Calculated properties

## KNF$_6$ (#166)
r2SCAN shifted to the HSE06 gap results
refractive index n (λ → ∞): 1.54
high-frequency relative permittivity: 2.38
refractive index n (λ = 589 nm): 1.56
optical anisotropy Δn in the long-wavelength limit: 0.009
Δn(589 nm): 0.011
Abbe's number: 47

## Na$_2$YF$_6$ (#189)
HSE06 hybrid DFT results
largest magnitude of the magnetisation integrated over one F-centred atomic sphere: 0.23 Bohr magnetons

## BaCa2Ag2Sn2 (R-3m)
r2SCAN meta-GGA results
occupation n_5p per Sn atom: 4.2
E$_F$-referenced center of mass of the occupied Sn 5p partial DOS: -1.66 eV

## Ba$_4$MnSb$_3$O$_{12}$ (#229)
r2SCAN+U results
G: 81.6 GPa
modulus of elasticity: 204 GPa
Poisson's ratio: 0.25
density: 6.73 g/cm3
bulk modulus of elasticity: 138 GPa
A$_U$: 0.03